Formula & Symmetry & System & Functional & Remark & Result \\
\hline
gas-phase formation of SnH$_{2}$Cl$_{2}$ and SiH$_{3}$Cl from SnHCl$_{3}$ and SiH$_{4}$ via ligand exchange & - & - & transition-state theory with Eckart tunneling on PW6B95-D3(BJ)//ωB97X-D3(BJ) & not checked against measurements & decadic logarithm of the reaction rate constant in cm³ per molecule per second at 100 °C in the high-pressure limit -31.8; decadic logarithm of the reaction rate constant in cm³ per molecule per second at 200 °C in the high-pressure limit -27.8; decadic logarithm of the reaction rate constant in cm³ per molecule per second at 300 °C in the high-pressure limit -25.2; decadic logarithm of the reaction rate constant in cm³ per molecule per second at 400 °C in the high-pressure limit -23.3 \\
amorphous In-Ga-O with In:Ga = 2:1 & - & O atom (bonded to 1 In and 2 Ga at 1.82 to 2.16 Å), defect-free, quenched sample 5 & r2SCAN & such values missed their lab check; a learned potential made the glass & ¹⁷O quadrupolar coupling constant C_Q 5.57 MHz; EFG asymmetry parameter η 0.78 \\
5-layer-thick MoS$_{2}$ film stacked AbA-CaC-AcA-CaC-AbA & - & sites lettered from the bottom, anions in capitals & optB86b-vdW & not checked against measurements; this method probably binds layers somewhat too strongly & E$_{b}$ per interface 25.28 meV Å⁻² \\
Mg1 O1 & - & Zn-on-Mg substitution, net spin 1 μB at charge +1 and 0 μB at charge 0 & DD-r²SCAN + one-dimensional multiphonon theory with HSE06 coupling & the carrier changes its orbital on the way; from an extrapolated curve; such values missed their lab check badly, and real capture can be far faster & direct nonradiative multiphonon hole capture cross section at room temperature, initial charge state 0 2.3e-16 cm² \\
bare GaN(10$\bar{1}$0) surface & - & C atom (bonded to 3 H and Si; one of 3 alike) of intact adsorbed SiMe3Cl, coverage 1.01 per nm² & PBEsol ΔSCF on r²SCAN+rVV10 geometries & its lab check passed, but had no case like this; at best metastable, as a reacted form is lower & C 1s core-level binding energy (CLBE, from the surface's pre-adsorption vacuum level, aligned to one measured peak) 289.66 eV \\
the gas-phase ligand exchange SiBr4 + SiH(CH3)3 → SiHBr3 + SiBr(CH3)3 & - & - & PW6B95-D3(BJ)//ωB97X-D3(BJ) & not checked against measurements & enthalpy change of the reaction at 298 K -29.6 kJ mol⁻¹ \\
Se1 Zn1 & - & Si-on-Zn substitution, charge +2 & HSE06 & - & shortest Si–Se distance around Si (×4) 2.32 Å; harmonic silicon–selenium stretch constant for the 4 closest selenium atoms 7.1 eV/Å² \\
carbon on the oxygen site near the interface of a-SiO$_{2}$ on a-InGaZnO$_{4}$ & - & 2.5 Å into the amorphous InGaZnO4 from interface 2 & r2SCAN & one site in one model; one charge is only metastable; includes a wider rearrangement of the stack; an unsure charge correction; its depth differs with its charge; the same calculation in HSE06 missed its lab check & +4/+3 trap level above the valence band edge of amorphous InGaZnO$_{4}$ 2.89 eV \\
AlH(CH$_{3}$)$_{2}$ adsorbed on (111)-oriented, Al/Sc-terminated Al$_{3}$Sc after prior adsorption of 8.6 Br atoms per nm² & - & 1.16 nm² cell & r²SCAN+rVV10//rev-vdW-DF2 & the same calculation in rev-vdW-DF2 missed its lab check on clean surfaces; an adsorbed state may be short-lived; it binds differently on the clean surface & ΔE$_{ads}$ relative to the clean surface (positive = weaker adsorption) 0.87 eV \\
wurtzite AlN & P63mc & Si on Al's site next to a vacancy of N, charge +1, spin 1/2, about Cs symmetry, nucleus: N with 1 Si at 1.80 Å and 3 Al at 1.91 to 1.94 Å, 1.8 Å from the atom with the most spin & r²SCAN on HSE06 geometries & - & ¹⁴N NQCC 0.96 MHz; Voronoi atomic spin population ρ 0.050 electrons \\
gaseous GeH2Br & - & name: bromogermyl radical & binary-encounter-Bethe (BEB) theory on G0W0 levels//ωB97X-D3(BJ) & not checked against measurements & Maxwellian electron-impact ionization rate coefficient at T$_{e}$ = 2 eV 3.8e-16 m³/s; Maxwellian electron-impact ionization rate coefficient at T$_{e}$ = 3 eV 2.9e-15 m³/s; Maxwellian electron-impact ionization rate coefficient at T$_{e}$ = 5 eV 1.7e-14 m³/s; Maxwellian electron-impact ionization rate coefficient at T$_{e}$ = 10 eV 7.7e-14 m³/s \\
V_O–H complex near the a-Hf$_{0.5}$Zr$_{0.5}$O$_{2}$/a-SiO$_{2}$ interface & - & 0.3 Å into the amorphous Hf0.5Zr0.5O2 from interface 1 & TASK & one site in one model; a metastable level in HSE06; the same calculation in HSE06 missed its lab check & +1/0 trap level above the valence band edge of amorphous Hf$_{0.5}$Zr$_{0.5}$O$_{2}$ 4.38 eV \\
aqueous conversion of [Al(C10H13N2O8)(H2O)] (octahedral, singlet, ligand bound by 2 amine N and 3 carboxyl O, protonated at carboxyl O) to [Al(C10H13N2O8)] (octahedral, singlet, ligand bound by 2 amine N and 4 carboxyl O, protonated at carboxyl O) & - & balanced by liquid water; ligand, in any protonation state: ethylenediaminetetraacetate & PBE0-D3(BJ)/SMD//B3LYP-D4 with no outer waters & not checked against measurements & standard Gibbs energy change (ΔG°, 25 °C) 3.7 kJ mol⁻¹ \\
Ge-doped BP (F-43m, 3.12% of B sites substituted, 1.3×10²¹ cm⁻³) & - & periodic array of neutral dopants, at the undoped r2SCAN lattice, no spin-orbit coupling & HSE06 on r²SCAN geometries & not checked against measurements & penetration of the Fermi level into the conduction band of the impurity-free host with as many electrons in a uniform positive background 0.312 eV \\
gaseous ZrCl4(OH2) & - & name: aquatetrachlorozirconium & binary-encounter-Bethe (BEB) theory on G0W0 levels//ωB97X-D3(BJ) & not checked against measurements & maximum total ionisation cross section by electron impact 20.3 Å²; electron energy at the ionization cross section maximum 71 eV \\
gaseous AsO & - & name: arsenic monoxide & binary-encounter-Bethe (BEB) theory on G0W0 levels//ωB97X-D3(BJ) & not checked against measurements & σ$_{ion}$ (total, electron impact, 10 eV) 0.181 Å²; σ$_{ion}$ (total, electron impact, 12 eV) 0.393 Å²; σ$_{ion}$ (total, electron impact, 15 eV) 1.07 Å²; σ$_{ion}$ (total, electron impact, 20 eV) 2.23 Å²; σ$_{ion}$ (total, electron impact, 30 eV) 3.83 Å²; σ$_{ion}$ (total, electron impact, 50 eV) 5.09 Å² \\